When BiSb3P4Te4 (space group P1, No. 1) is calculated with M06-SX, the computed band gap E_g is 0.95 eV.
When VMoF6 (space group R-3) is calculated with HISS, the computed band gap E_g is 3.78 eV.
We ran PBEsol+D3(BJ) on Zn2Ga3AlO8 (space group R-3m, No. 166) (+3% biaxial strain in the (0001) plane, other dimensions held) and found that its computed band gap E_g is 2.41 eV.
We ran HSE06 on ordered Ga0.5Al0.5Sb (space group P3m1, No. 156) (+1% uniaxial strain along [0001]) and found that its computed band gap E_g is 0.80 eV.
When Sn7STe6 (space group R-3m) is calculated with HSE06 (remark: doubtful: the gap is so narrow that the bands may be crossed or inverted), the computed band gap E_g is 0.11 eV.
We ran HSE06 on Ni2In-type SrF2 (space group P63/mmc, No. 194) and found that its computed band gap E_g is 8.29 eV.
We ran HSE06 on Ti2Ag2InGa (space group P-6m2, No. 187) and found that its computed band gap E_g is 0.00 eV.
When Ti2RhN (space group R-3m, No. 166) is calculated with HSE06, the computed band gap E_g is 0.00 eV.
We ran PBEsol on half-Heusler MnCoTe (+1.5% uniaxial strain along [111]) and found that its computed band gap E_g is 0.00 eV.
When blue gold (AuIn2) (-0.5% biaxial strain in the (110) plane) is calculated with HSE06, the computed band gap E_g is 0.00 eV. When unstrained AuIn2 (Fm-3m) is measured, the band gap is 0 eV (a metal, no gap).
When BaPt3 (space group R-3m) is calculated with HSE06, the computed band gap E_g is 0.00 eV.
We ran HISS on HgPb3STe3 (space group R3m, No. 160) and found that its computed band gap E_g is 1.15 eV.
We ran r2SCAN on InGa4AlSb6 (space group P3m1, No. 156) (-4.5% uniaxial strain along [11-20], other dimensions held) (remark: doubtful: the gap is so narrow that the bands may be crossed or inverted) and found that its computed band gap E_g is 0.09 eV.
When Cs2H2FI3 (space group Fmm2) is calculated with GW (G₀W₀@r2SCAN), the computed band gap E_g is 5.79 eV.
When GeAs2Te4 (space group R-3m, No. 166) (+2.4% biaxial strain in the (0001) plane) is calculated with HSE06, the computed band gap E_g is 0.33 eV.
When SnGeSi (space group Cm, No. 8) is calculated with HISS+SOC, the computed band gap E_g is 0.71 eV.
We ran M06-SX on Pb3ZnS3Se (space group P3m1, No. 156) and found that its computed band gap E_g is 1.58 eV.
When MgLuCuP2 (space group P3m1, No. 156) is calculated with PBEsol, the computed band gap E_g is 0.00 eV.
When BaCaZnCd (space group F-43m, No. 216) (on the lattice of BaCaZnIn) is calculated with SCAN+rVV10, the computed band gap E_g is 0.00 eV.
When CdZn3W4S16 (space group P2) is calculated with HSE06, the computed band gap E_g is 0.00 eV.
When AlBAs2 (space group R3m) (-3% uniaxial strain along [1-100], other dimensions held) is calculated with PBEsol, the computed band gap E_g is 0.00 eV.
When HfNiCuIn (space group F-43m, No. 216) is calculated with WC, the computed band gap E_g is 0.00 eV.
We ran HSE06 on YHfTiIr2 (space group F222, No. 22) and found that its computed band gap E_g is 0.00 eV.
When CsKPdI2Cl2 (space group P2/m, No. 10) is calculated with TM, the computed band gap E_g is 0.95 eV.